{"compound": "Sn4PbMgSe6", "space_group": "P2/m", "system": "+3.6% [001]/[010] shear strain", "method": "SevenNet-l3i5 (machine-learned potential)", "energy relative to the unstrained structure [meV atom⁻¹]": 3.374, "shear stress component [GPa]": 1.106}
{"compound": "ordered Ga0.25Al0.75N", "space_group": "C2/m", "system": "-1.5% (001) biaxial strain", "method": "r2SCAN", "energy relative to the unstrained structure [meV atom⁻¹]": 7.405, "average in-plane stress (tensile positive) [GPa]": -9.307}
{"compound": "KClF6", "space_group": "R-3", "system": "+2.25% strain along the [11-20] axis, no transverse cell relaxation", "method": "LDA", "energy relative to the unstrained structure [meV atom⁻¹]": 0.966, "uniaxial stress (tension positive) [GPa]": 0.980}
{"compound": "strontium orthogermanate", "space_group": "Ama2", "system": "-2% (010) biaxial strain", "method": "PBEsol", "energy relative to the unstrained structure [meV atom⁻¹]": 3.857, "average in-plane stress (tensile positive) [GPa]": -2.003}
{"compound": "ordered Al0.8Ga0.2N", "space_group": "Immm", "system": "(001)-plane biaxial strain: -3.6%, cell clamped out of plane", "method": "r2SCAN+D4", "energy relative to the unstrained structure [meV atom⁻¹]": 54.11, "average in-plane stress (tensile positive) [GPa]": -31.06}
{"compound": "ordered InAs0.25Sb0.75", "space_group": "Pmm2", "system": "+2% (001) biaxial strain", "method": "vdW-DF2", "energy relative to the unstrained structure [meV atom⁻¹]": 3.684, "average in-plane stress (tensile positive) [GPa]": 0.784}
{"compound": "CsAlSeS", "space_group": "Ama2", "system": "-0.5% uniaxial strain along [001]", "method": "MS2", "energy relative to the unstrained structure [meV atom⁻¹]": 0.086, "uniaxial stress (tension positive) [GPa]": -0.053}
{"compound": "ordered HgSe0.75Te0.25", "space_group": "R3m", "system": "+2.4% (11-20) biaxial strain", "method": "PBEsol", "energy relative to the unstrained structure [meV atom⁻¹]": 7.605, "average in-plane stress (tensile positive) [GPa]": 1.703}